First-principles data

Formula; Symmetry; System; Theory; Remark; Result
Zr5Mn4Ru; P4/mmm; -; mBEEF; doubtful: the run may have ended in a false, metastable or unconverged electronic or spin state; "mean density of states in a window of roughly ±0.2 eV centred on EF 1.144 states/eV per atom; spin polarization P close to the Fermi level -49.86 %; largest local spin magnetic moment μ_spin 2.818 Bohr magnetons"
1T-TiTe2; P-3m1; +0.5% uniaxial strain along [11-20]; r²SCAN+rVV10; -; "mean density of states in a window of roughly ±0.2 eV centred on EF 0.418 states/eV per atom; Fermi-surface average of vF 4.049 10⁵ m/s"